r2SCAN+rVV10 gives Ga2SiTe (space group P-3m1) a total magnetic moment per atom of 0.0 μB/atom.
DFT (r2SCAN) gives LaAg2Si2 (space group I4/mmm) a rigidity modulus of 59 GPa and an elastic modulus (E) of 147 GPa.
DFT (r2SCAN) gives the (20-1) face of Zr2Ti3Si4 (space group P2_1/c) a vacuum work function of 4.0 eV.
r2SCAN+rVV10 gives the (310) surface of La5RuTe4 (space group I4/m) a vacuum work function of 2.9 eV.
DFT (r2SCAN) predicts that the (20-1) face of CsLiZn3O4 (space group Cm) (remark: may be polar) has a surface energy γ of 0.4 J m⁻².
r2SCAN+rVV10 predicts that Ti6O (space group P-31m) has a total magnetic moment per atom of 0.0 μB/atom.
r2SCAN+rVV10 gives KNa2GdI6 (space group C2) (remark: the magnetic order is undecided) a total magnetic moment per atom of 0.7 μB/atom.
hybrid DFT (HSE06) predicts that ScSbO4 (space group P2/c) has a calculated minimum direct band gap of 4.80 eV and a calculated band gap including spin-orbit coupling of 4.76 eV.
DFT (r2SCAN) gives ZrFe3Co3Ga6 (space group P-1) an E_form of -0.3 eV atom⁻¹.
DFT (r2SCAN) gives the (20-21) face of ordered Hf0.25Zr0.75 (space group P6_3/mmc) (remark: on (20−21), next to Zr) a r²SCAN barrier height ΔE‡ for dissociating adsorbed H2 of 0.02 eV and a transition-state (TS) energy for H2 splitting at the r2SCAN level of -0.48 eV.
DD-r2SCANH with spin-orbit coupling predicts that La3AlSe6 (space group Cmc2_1) has a calculated band gap of 3.0 eV.
r2SCAN+U gives MnP4O11 (space group P-1) an E_form of -2.3 eV atom⁻¹.
DFT (r2SCAN) gives zinc-blende beryllium sulphide a mean linear thermal expansion coefficient at 300 K within the full quasi-harmonic approximation (r2SCAN) of 6.8 10⁻⁶/K and a proportion of the positive part of the thermal expansion coefficient α at 300 K cancelled by phonons with Grüneisen parameter γ < 0, from the r2SCAN functional of 0.00 %.
HSE06 with spin-orbit coupling where it matters, at 300 K predicts that Tl2HgSnTe4 (space group I-42m) has a hole density-of-states effective mass (HSE06) of 0.49 m0.
r2SCANh gives iron diarsenide (space group Pnnm) an E_form of 0.0 eV atom⁻¹. Measurements on it find a formation enthalpy of -44 kJ/mol (orthorhombic).
DFT (r2SCAN) predicts that CaMnC (space group P4/nmm) has an E_form of -0.1 eV atom⁻¹.